compound	symmetry	case	theory	remark	ionization potential [eV]
(100) Hf1 O6 Ta1 V1 surface	No. 102	4.7 Å film	r²SCAN	-	4.99
Rb2NaMnF6	-	(100) film, about 12 Å thick	HSE	-	7.13
Hg3ZnSe2Te2	R3m	(11-20) surface, 11.0 Å film	AM05	-	5.06
In5Ga3Te4Se4	Cm	sheet, 1 layer	r2SCAN+D3(BJ)	doubtful	5.40
(010) Mg2 S4 Se1 Zn3 surface	No. 44	7.8 Å film	r²SCAN	-	6.29
(112̄0) Al1 B1 In1 P3 surface	No. 156	7.4 Å film	r2SCAN+D4	-	5.43
(010) Ge3 O4 surface	No. 55	16.7 Å film	r²SCAN	-	5.91
KHg2AlS4	I222	(001) surface, 12.7 Å film	GGA-PBEsol	-	6.05
(112̄0) Ag1 S2 Y1 surface	No. 156	10.0 Å film	DFT-LDA	-	5.32
(110) B2 N1 P1 surface	No. 26	10.0 Å film	PBEsol+D3(BJ)	-	5.19
Al2GeTe	I-42d	(110) surface, 6.3 Å film	HSE	-	5.23
(100) Ga1 In1 Na2 Se4 surface	No. 82	16.8 Å film	PBEsol+D3(BJ)	-	5.51
Zn3STe2	Imm2	(010) surface, 12.4 Å film	r²SCAN	-	5.44
(001) Cl1 La1 O2 Pb1 surface	No. 11	15.8 Å film	r²SCAN	-	5.35
(010) Br2 Cl1 Rb1 surface	No. 8	10.2 Å film	r²SCAN	-	6.60
H1 Se2 V1	-	neutral selenium vacancy in a sheet, 48-atom cell	GGA-PBEsol	-	5.53
Pt5Se7Te3	Cm	sheet, 1 layer	DFT-LDA	doubtful	5.61
ZrTiO₄ (zirconium titanate)	No. 13	(010) surface, 5.1 Å film	LAK	-	8.49
(100) Co1 I2 O6 surface	No. 4	10.8 Å film	LDA+U	-	5.83
Ga2AlAsSe3	Cm	(010) surface, 9.7 Å film	HSE	doubtful: the cell's symmetry or starting geometry may have kept it from a lower structure	5.81
CdSnZnO3	P21/m	(010) surface, 8.8 Å film	HSE	-	5.65
K2NiF6	Fm-3m	(110) surface, 8.6 Å film	GGA-PBEsol	-	7.90
α-cristobalite BeF2	P41212	(001) surface, 6.6 Å film	DFT-LDA	-	9.66
GdVO₄ (gadolinium vanadate)	-	(100) slab, about 7 Å thick	HISS	-	9.00
Fe2 Ga2 S5	No. 194	isolated sheet, 1 layer	HISS	not the ground state; doubtful	5.35
(110) Bi3 Br2 Na1 O4 surface	No. 38	3.9 Å film	r²SCAN	-	5.86
(100) tetragonal silver tantalate surface	-	5.5 Å film	DFT-LDA	-	6.41
GaAlP2	P2/m	(001) surface, 19.4 Å film	TASK	-	4.83
(112̄0) As1 O6 Sb1 Sr1 surface	No. 149	5.1 Å film	r²SCAN	-	6.62
(110) Mn2 O7 Ta2 surface	No. 12	10.5 Å film	HSE12s	not the ground state	7.54
(100) N1 Nb1 O3 Zr1 surface	No. 4	10.0 Å film	HSE	-	7.82
(110) Ga2 Ge1 Mg1 O6 surface	No. 15	12.9 Å film	GGA-PBEsol	-	7.42